Calculated properties

trigonal MgZn<sub>2</sub>S<sub>2</sub>Se in P3m1, +1.5% (0001) biaxial strain | LAK | cell volume per atom: 23 Å^3/atom
monoclinic Ge<sub>2</sub>Bi<sub>2</sub>Te<sub>5</sub> in Cm, +2% (100) biaxial strain | PET-OMat-S (machine-learned potential) | E<sub>strained</sub> − E<sub>unstrained</sub>: 5.790 meV per atom | mean in-plane stress σ<sub>∥</sub> (positive = tensile): 1.284 GPa
rhombohedral YAlO<sub>3</sub> in R-3c | LDA (remark: doubtful: it includes the strain energy of another functional's geometry) | formation energy per atom: -3.7 eV atom⁻¹ [lab value: YAlO3 (perovskite, Pnma): formation enthalpy -1813.4 kJ/mol, or -3.7589 eV/atom (298 K)]
LiZnNbO4 in P4122, +1.6% uniaxial strain along [001], other dimensions held | PET-OMAD-S (machine-learned potential) | E<sub>strained</sub> − E<sub>unstrained</sub>: 1.317 meV per atom | uniaxial normal stress (compression negative): 2.405 GPa
rhombohedral Ag<sub>2</sub>SnWS<sub>6</sub> in R3 | MACE-MPA-0 (machine-learned potential) | formation energy per atom: -0.2 eV atom⁻¹
orthorhombic IrPtO<sub>4</sub> in Cmmm, ε_[100] = -2%, uniaxial | GGA-PBE | average DOS within approximately ±0.2 eV of the Fermi level: 0.680 states/eV per atom | E<sub>strained</sub> − E<sub>unstrained</sub>: 5.691 meV per atom | uniaxial normal stress (compression negative): -8.104 GPa
CoSnSb2 in R3m | GGA-PBEsol | cell volume per atom: 27 Å^3/atom
hexagonal HgZnS<sub>2</sub> in P6<sub>3</sub>mc | WC | formation energy per atom: -0.5 eV atom⁻¹